crystal & space group & case & functional & remark & result \\
\hline
rhombohedral YOF & R$\bar{3}$m, #166 & B$_{\mathrm{O}}$ defect & DD-RSH-CAM & the host's gap may be too wide & transition level above valence band (-2/-3) 7.04 eV; transition level below conduction band (-2/-3) 1.49 eV \\
cyclo[CH(SiCl$_2$)CHCHCHCH]* → cyclo[CH(SiCl)CHCHCHCH]* + Cl* on Ni-terminated δ-Ni$_2$Si(100) (axes b < a < c) & - & - & optB88-vdW//rev-vdW-DF2 & not checked against measurements & reaction energy (each species adsorbed separately) 0.07 eV \\
reaction Al(CH3)3* → Al(CH3)2* + CH3* on Al-terminated θ-CuAl2(001) precovered with 2.2 hfac per nm² & - & 1.83 nm² cell, hfac: hexafluoroacetylacetonate & rev-vdW-DF2 & the surface itself rearranges; counts from the reactant's rearranged layer; the search may have missed a lower arrangement of the layer & Al-C distance in the transition state (breaking bond) 2.58 Å; magnitude of the transition state's imaginary frequency (rigid slab) 68 cm-1; net Bader charge on the adsorbate in the transition state -0.18 e; zero-point correction to the forward barrier 0.04 eV \\
H-covered Si(001)-2×1, strained by +1.5% in its plane & - & reaction Si3H8(g) + H* → SiH3* + Si2H6(g) (exchange with a surface group; the molecule's Si atom gives one of its own H atoms to the leaving group, and takes the surface's) at a surface Si atom, 2.44 nm² cell & r2SCAN+rVV10 & not checked against measurements & adsorption energy before reaction (negative if bound) -0.44 eV; reaction energy (from the separated reactants to the separated products) -0.23 eV; reaction energy (from the separated reactants to the adsorbed products, before desorption) -0.48 eV; desorption energy of the gaseous product 0.25 eV \\
m-HfO$_2$ & - & Si$_{\mathrm{Hf}}$-Nb$_{\mathrm{Hf}}$ associate, charge +1, C1 symmetry & RPBE at r2SCAN's lattice & - & mean distance from Si to 3 O neighbours (for the defect's Si) 1.679 Å \\
a 6-atom Al cluster on TiN(111), with a full layer of NH in the places of the next N & - & lowest form found, unreacted with the surface & r2SCAN+rVV10 & this method missed its lab check; an idealized termination & binding energy per atom against isolated adatoms (positive if bound) -0.34 eV; energy to detach one atom as an isolated adatom -0.71 eV; energy per atom relative to the bulk metal 0.52 eV; binding energy per atom against free atoms (positive if bound) 3.22 eV; energy to split into adsorbed clusters of 4 and 2 atoms -0.93 eV; energy to split into adsorbed clusters of 3 and 3 atoms -0.42 eV \\
titanium-doped ZrO$_2$ in the polar Pca2_1 phase, Ti on 6.25% of cation sites & - & stress-free, one quasi-random Zr30Ti2O64 cell, single domain, axis 1 the long one and 3 along the polarization as counted from fluorite & DFT (LDA) & not checked against measurements & piezoelectric constant e33 -1.92 C/m²; piezoelectric constant e31 -1.68 C/m²; piezoelectric constant e32 -1.98 C/m²; piezoelectric constant e15 -0.30 C/m²; piezoelectric constant e24 0.81 C/m² \\
GaSb & F-43m & antiphase boundary on (110), with 10×10²⁰ free electrons per cm³ & HSE06 on r2SCAN geometries & not checked against measurements; the cell has little or no gap & fault energy 198 mJ/m² \\
trigonal Nb$_2$N & P$\bar{3}$1m, #162 & niobium vacancy diffusion, self-diffusion & DFT-r2SCAN & - & relaxation volume (in the lowest state) -3.9 Å³; relaxation volume (at the transition state) -1.2 Å³ \\
orthorhombic Pd$_2$MgCa$_2$ & Immm, #71 & - & RPBE & not checked against measurements & electron-phonon coupling constant λ 0.149; transport electron-phonon coupling constant λ_tr (along a) 0.138; transport electron-phonon coupling constant λ_tr (along b) 0.144; transport electron-phonon coupling constant λ_tr (along c) 0.138; logarithmic average phonon energy ω_log 13.4 meV \\
amorphous InGaZnO$_4$ generated with a cooling rate of 3 K/ps & - & Zn atom (bonded to 4 O; 3.26 Å from the defect) at an O vacancy (charge 0; the missing O was bonded to 2 In, 1 Ga and 1 Zn; nearest metals Ga at 1.5 Å, Zn at 1.8 Å, In at 2.0 Å, In at 2.5 Å and Zn at 3.3 Å) & HSE06 on r2SCAN geometries & such values missed their lab check; a learned potential made the glass & quadrupole coupling C_Q of ⁶⁷Zn 14.5 MHz \\
gas-phase reaction BiH2I → BiH2 + I & - & - & PBE0-D3(BJ) & not checked against measurements & bond dissociation enthalpy at 298 K 199.8 kJ/mol; reaction entropy at 298 K and 1 bar 116 J/(mol K) \\